{"compound": "Ta7TiAu4", "space_group": "I4mm", "method": "r²SCAN", "average volume per atom [A^3/atom]": 17.6}
{"compound": "SrAg6F8", "space_group": "R-3", "method": "PET-MAD-S 1.6 (machine-learned potential)", "bulk elastic modulus [GPa]": 62}
{"compound": "Cl (elemental chlorine)", "space_group": "Cmce", "system": "external pressure of 3 GPa", "method": "HSE06+D3", "maximum distance from Cl to its first-shell neighbors [Å]": 1.970, "relative volume change [%]": -24.78}
{"compound": "InGa3P2Sb2", "space_group": "Cmm2", "method": "r²SCAN", "shear modulus (VRH average) [GPa]": 37.86, "Hill-averaged Young's modulus [GPa]": 94.61, "polycrystalline Poisson's ratio ν (Hill average)": 0.249, "empirically estimated Vickers hardness [GPa]": 5.717, "polycrystalline longitudinal sound velocity [km s⁻¹]": 4.726}